Computed values

crystal & space group & system & functional & remark & result \\
\hline
a-InZnO (In:Zn = 1:3) & - & Zn atom (neighbours O at 1.93, 1.95, 2.03 and 2.05 Å; nearest metal Zn at 2.55 Å; 1.83 Å from the defect) at an O vacancy (charge +2; the missing O was bonded to 2 In and 2 Zn; nearest metals Zn at 1.8 Å, Zn at 2.4 Å, In at 2.6 Å, Zn at 2.6 Å and In at 2.7 Å) & r²SCAN & not checked against measurements; a learned potential made the glass; without the cell's charged background, about 0.2 eV higher per unit of positive charge; with the core hole its sign may differ & initial-state Zn 1s core-level shift (CLS) from the mean Zn binding energy in the defect-free film 0.63 eV; initial-state chemical shift of the Zn 1s XPS binding energy from the same atom's defect-free value 0.61 eV \\
w-AlN:Ga with Ga at 83.3% of cation sites & - & stress-free, one quasi-random Ga40Al8N48 cell, uniform polarization reversal through the layered hexagonal structure & r²SCAN+rVV10 & this method missed its lab check; real films switch at far lower fields & homogeneous-switching coercive field from the path's steepest slope, forward 42.5 MV/cm; backward-switching intrinsic E$_{c}$, from the steepest gradient of the energy–polarization path 42.4 MV/cm \\
Ga$_{2}$O$_{3}$ in the amorphous phase & - & O atom (bonded to 3 Ga; 2.96 Å from the defect) at an O vacancy (charge 0; the missing O was bonded to 3 Ga; nearest metals Ga at 1.5 Å, Ga at 1.7 Å, Ga at 2.0 Å, Ga at 2.8 Å and Ga at 3.1 Å) & r²SCAN & not checked against measurements; a learned potential made the glass; with the core hole its sign may differ & initial-state O 1s core-level shift (CLS) from the mean O binding energy in the defect-free film -0.16 eV; initial-state chemical shift of the O 1s XPS binding energy from the same atom's defect-free value 0.00 eV \\
W(CH3)6 adsorbed on W(110) & - & - & detailed balance with unit sticking on rev-vdW-DF2 & this method missed its lab check on binding energies & log10 of the thermal desorption rate constant k$_{des}$ in s⁻¹ at 200 °C 7.5; log10 of the thermal desorption rate constant k$_{des}$ in s⁻¹ at 300 °C 9.0; log10 of the thermal desorption rate constant k$_{des}$ in s⁻¹ at 400 °C 10.0 \\
the reaction Al(CH3)3Cl* + MoO2Cl* → Al(CH3)2Cl* + MoO2(CH3)Cl* on Mo(111) & - & - & optB88-vdW//rev-vdW-DF2 & this method puts whole depositions too far uphill & reaction energy with each species adsorbed separately -1.00 eV \\
Cl-terminated Ge(111) (one Cl per surface Ge atom) & - & etch step (*Ge)3GeCl + HF(g) → (*Ge)3GeF + HCl(g) (HF replacing Cl), 1.25 nm² cell & r²SCAN+rVV10 & its k-points omit Γ, so the gap may be too wide & slab valence band maximum (VBM) including surface states, relative to vacuum, before reaction -6.27 eV; E$_{LUMO}$ (slab, before reaction, vs. vacuum) -4.91 eV; slab HOMO energy vs. vacuum after reaction, with any gas-phase product removed -6.36 eV \\
clean TiN(100) & - & reaction [C2H5O]* + Ru(tmm)(CO)3 → [C2H5O]Ru(tmm)(CO)2* + CO (Ru(tmm)(CO)3 = tricarbonyl(trimethylenemethane)ruthenium) at a full inhibitor layer of ethanol (bound by EtOH → C2H5O* + ½ H2; 6.7 per nm²), 1.78 nm² cell, gas at 10 Pa & transition-state theory on rev-vdW-DF2//r²SCAN+rVV10 & not checked against measurements; from a constrained structure, not a true saddle; its electronic state is in doubt; the final products' energy is unknown; with estimated vibrations & log10 of the net rate per site in s⁻¹ at 150 °C, ignoring competing reactions -65.3; log10 of the net rate per site in s⁻¹ at 250 °C, ignoring competing reactions -53.3; log10 of the net rate per site in s⁻¹ at 350 °C, ignoring competing reactions -45.1 \\
orthorhombic Sc$_{3}$Ni$_{4}$Ge$_{4}$ & Immm & r2SCAN structure, axes a < b < c & r²SCAN + spin-orbit coupling & - & a-axis ρ₀λ figure of merit in the constant-mean-free-path approximation 17.5 ×10⁻¹⁶ Ω m²; ρ₀λ product along b (constant mean free path approximation) 33.5 ×10⁻¹⁶ Ω m²; ρλ along the c axis at constant λ 23.7 ×10⁻¹⁶ Ω m²; ρλ product (constant mean free path, from the direction-averaged conductivity) 23.2 ×10⁻¹⁶ Ω m² \\
single Pt adatom on the bare W termination of WC(0001) & - & unreacted with the surface & GGA-PBEsol & the same calculation in r2SCAN+rVV10 missed its lab check; the program warned about an electronic state & energy required to remove the adatom from the surface to vacuum as a free atom 6.97 eV \\
baddeleyite-type hafnium(IV) oxide & - & ruthenium interstitial defect, charge -1, spin 1/2, about C1 symmetry, nucleus: Hf with 7 O at 2.11 to 2.29 Å and 1 Ru at 2.72 Å, 2.72 Å from the atom with the most spin & DD-PBE0 on HSE06 geometries & this charge is never the stable one & spin density integrated over the atom's Voronoi cell -0.018 electrons \\
the gas-phase reaction Hf(OMe)3(SMe) → Hf(OMe)3 + SMe & - & - & CCSD(T)//PBE0-D3(BJ) & not checked against measurements & bond dissociation energy at 298 K (as an enthalpy) 368.5 kJ/mol \\
GeHF$_{2}$–SiH$_{3}$ + H2O (aqueous Ge–Si cleavage, SiGe cluster model) & - & 3 further explicit waters, in pure water, associative path & PBE0-D3(BJ)/SMD//B3LYP-D4 & this method missed its lab check; the change with temperature is unreliable; ωB97M-V's barriers for Ge and SiGe are far above those from measured etch rates & log10 of the reaction rate per bond in 1/s from the Eyring equation for pure water at 80 °C -11.7; log10 of the reaction rate per bond in 1/s from the Eyring equation for pure water at 160 °C -8.5 \\
diamond cubic elemental silicon & - & gold–boron complex (Au$_\text{Si}$–B$_\text{Si}$), charge 0, spin 1, about C1 symmetry, nucleus: Si with 4 Si at 2.35 to 2.36 Å, 6.81 Å from the atom with the most spin & DD-PBE0 on HSE06 geometries & the ground state is unsure & spin density integrated over the atom's Voronoi cell 0.030 electrons \\
the gas-phase dissociative ionization e⁻ + HN3 → N2⁺ + NH + 2 e⁻ & - & parent molecule: hydrazoic acid & CCSD(T)//ωB97X-D3(BJ) & - & thermochemical reaction threshold ΔE(0 K) 16.09 eV \\
one W atom on free-standing monolayer 1H-WSe2 with O in place of one Se of the upper face & - & - & HSE06+rVV10 on r²SCAN+rVV10 geometries & the same calculation in r2SCAN+rVV10 missed its lab check; a lower state that displaces an atom of the sheet isn't counted & E$_{ads}$ at the most favorable site, referenced to the isolated atom, positive for binding 3.34 eV; energy relative to an adatom on the pristine sheet at its deepest site -2.16 eV \\
YRhIn & P-62m & r2SCAN structure & r²SCAN + spin-orbit coupling & - & ⟨v$_{F}$⟩ 4.14 ×10⁵ m/s \\
P2O5-SiO2 glass with an atomic ratio Si:P of 8:1 (model composition Si$_{32}$P$_{4}$O$_{74}$) & - & reaction P-O + HF → P-F + H-O of one molecule with one P-O bond, at one 1.57 Å bond picked as typical, with the attacked P bonded to 4 O, and the leaving O to 1 P and 1 Si at an angle of 132° to the bond, at the transition state & r²SCAN+rVV10 & the glass is a bond-switching model; other bonds change too; the highest of 2 saddles; the H passes by way of another atom; a higher saddle may lie on the way & partial-Hessian imaginary frequency (remaining host atoms fixed) 540 1/cm; P–O distance (attacked atom to leaving atom) 2.20 Å; distance from the molecule-derived F to the attacked P site 1.57 Å; d(F_molecule–H_transferred) 3.20 Å; internuclear distance r from the migrating H to the leaving-group O 1.40 Å \\
aqueous half-reaction [VF4(H2O)2]⁻ + e⁻ ⇌ [VF4(H2O)2]²⁻ & - & - & ωB97M-V/C-PCM//B3LYP-D4 with no outer waters and a literature proton hydration energy & the same calculation in ωB97M-V/SMD missed its lab check & standard redox potential (vs. SHE) -1.84 V \\
amorphous In-Ga-Zn oxide (In:Ga:Zn = 2:1:2) & - & Zn atom (bonded to 5 O; to 4 O without the defect; 2.68 Å from the defect) at interstitial H (charge +1; as a hydroxyl; nearest metals Ga at 2.3 Å, Ga at 2.5 Å, Zn at 2.7 Å, Ga at 3.3 Å and In at 3.3 Å) & HSE06 on r²SCAN geometries & such values missed their lab check; a learned potential made the glass; includes a lasting rearrangement of the glass & ⁶⁷Zn NMR quadrupolar coupling parameter C_Q -14.6 MHz \\
interstitial C at the coincidence interface of tetragonal MoSi2(110) with N-terminated TiN(111) & - & one solute atom per 0.71 nm², matched at 4:9 surface cells, rotated by 0.1°, TiN strained by 0.9% and 0.6% & r²SCAN & not checked against measurements; an idealized interface, with no sites tried inside the TiN; the fracture surfaces are metastable & energy to move a solute from an interstitial site in bulk MoSi$_{2}$ to the MoSi$_{2}$ fracture surface (negative if bound) -4.44 eV \\
InGaZnO$_{4}$ in the amorphous phase & - & O atom (bonded to 1 In and 2 Ga; 3.43 Å from the defect) at an O vacancy (charge +2; the missing O was bonded to 1 In and 2 Ga; nearest metals Ga at 1.9 Å, Ga at 2.2 Å, In at 2.3 Å, Zn at 2.8 Å and Zn at 2.9 Å) & HSE06 on r²SCAN geometries & such values missed their lab check; a learned potential made the glass & ¹⁷O quadrupole coupling constant (C_Q) 5.58 MHz \\
(101) surface of α-cristobalite SiO$_{2}$ with a single-silanol density of 4.9 nm⁻² & - & Cl atom (in Cl3H2HfO3Ti; bonded to Ti; accepting an H bond from O; one of 3 alike) of the adsorbed product of the step Hf-O-H* + TiCl4 → Hf-O-TiCl3* + HCl (earlier: HfCl4 binds at O-H and loses Cl as HCl, then H2O replaces the grafted group's Cl with OH, releasing HCl (three times)), coverage 0.61 per nm² & PBEsol ΔSCF on r²SCAN+rVV10 geometries & its lab check passed, but had no case like this; the product may have lower forms & Cl 2p3/2 XPS binding energy referred to the vacuum level of the surface before adsorption and calibrated to a single measured peak 204.47 eV \\
fcc Rh bicrystal boundary of Σ3 asymmetric tilt type, (7 7 $\bar{1}$1)∥($\bar{5}$ $\bar{5}$ 13), tilt axis [1$\bar{1}$0] & - & - & PBEsol + Landauer transport & the same calculation in r2SCAN missed its lab check & area-specific resistance 0.438 fΩ m²; average electron reflection coefficient, incident from the (7 7 $\bar{1}$1) grain 49.1 %; average electron reflection coefficient, incident from the ($\bar{5}$ $\bar{5}$ 13) grain 51.0 %; Landauer conductance per unit area 1.144 ×10¹⁵ S/m² \\
(0001) face of beta-Si$_{3}$N$_{4}$ bearing 6.0 NH$_{2}$ and 6.0 NH species per square nanometre & - & surface N atom (bonded to H and Si, and to Ru of the adsorbate; accepting an H bond from N; level with the adsorbate-free surface's top heavy atom) beside the adsorbed product of the step N-H* + Ru(EtCp)2 → N-Ru(EtCp)* + EtCpH, coverage 0.67 per nm² & PBEsol ΔSCF on r²SCAN+rVV10 geometries & its lab check passed, but had no case like this; the product may have lower forms & N 1s XPS binding energy referred to the vacuum level of the surface before adsorption and calibrated to a single measured peak 400.82 eV; N 1s CLS relative to the substrate component 0.27 eV \\
SiI* on Si-terminated PtSi(011) (setting with b < a < c) & - & - & RPBE//rev-vdW-DF2 & the same calculation in rev-vdW-DF2 missed its lab check; some starts fell apart, so it may be short-lived & E$_{form}$ (ref. SiH$_{4}$(g), HI(g), H$_{2}$(g)) -0.72 eV \\
isolated Ni atom on a suspended pristine 1T-SnS$_{2}$ monolayer & - & - & rev-vdW-DF2 on r²SCAN+rVV10 geometries & not checked against measurements & penetration barrier through the sheet from the landing site 2.12 eV \\
aqueous cleavage of the Si-C bond of Si(OH)3-C≡CH (a cluster model of a low-k film, as made or after a plasma) by HF & - & 3 further explicit waters, etchant at 1 mol/L, associative path & r²SCAN-D4/SMD//B3LYP-D4 & this method missed its lab check; the change with temperature is unreliable & log10 of the Eyring rate constant per bond (s⁻¹) at 80 °C and 1 M etchant 0.2 \\
corundum (aluminum(III) oxide) & - & nitrogen–silicon complex (N$_\text{O}$–Si$_\text{Al}$), charge 0, atom: N with 1 Si at 1.72 Å and 3 Al at 1.86 to 1.96 Å, part of the defect & HSE06 ΔSCF on r²SCAN geometries & such values missed their lab check & ΔE$_{B}$(N 1s) relative to N_O (q = -1) 1.24 eV \\
isolated Si⁰–Cr⁰ atom pair & - & lowest electronic state found, classical scattering by the repulsive part of the potential, Si striking Cr at rest, by laboratory energy & scalar-relativistic r²SCAN & not checked against measurements & nuclear stopping cross-section S$_{n}$(E) at E = 154 eV 213 eV Å²; nuclear stopping cross-section S$_{n}$(E) at E = 462 eV 379 eV Å²; nuclear stopping cross-section S$_{n}$(E) at E = 1540 eV 579 eV Å²; nuclear stopping cross-section S$_{n}$(E) at E = 4620 eV 781 eV Å² \\
bare Ru(0001) slab & - & reaction Ti(NMe2)4 → C8H23N4Ti* + H* (by C-H scission; Ti(NMe2)4 = tetrakis(dimethylamido)titanium) at a full inhibitor layer of acetic acid (bound by AcOH → C2H3O2* + ½ H2; 7.6 per nm²), 1.57 nm² cell & optB88-vdW//r²SCAN+rVV10 & not checked against measurements; from a constrained structure, not a true saddle; the inhibitors move aside, over an unknown barrier & TS energy relative to separated reactants 3.62 eV; activation barrier from the adsorbed state 4.38 eV; ΔE‡ shift of the TS level by the inhibitor (inhibited − uninhibited, best site on each) 6.15 eV \\
fourth transition state in the aqueous cleavage of the Si-N bond of Si(NH2)3-NHSi(OH)3 (a cluster model of silicon nitride) by HF2⁻ & - & 3 further explicit waters, etchant at 1 mol/L, associative path; at this point: Si-N breaks & ωB97M-V/SMD//B3LYP-D4 & - & WBI of the Si–N bond to the leaving group 0.18; partial charge on the central Si from IAO population analysis 1.81 e; IAO charge on the leaving N -1.01 e \\
formation of CH$_{3}$NH* and an adsorbed hydrogen atom from CH$_{3}$NH$_{2}$* on silicon-terminated C49-type TiSi$_{2}$(021) (Miller indices for a < c < b) & - & - & r²SCAN+rVV10//rev-vdW-DF2 & not checked against measurements & reaction energy with each species adsorbed separately -1.03 eV \\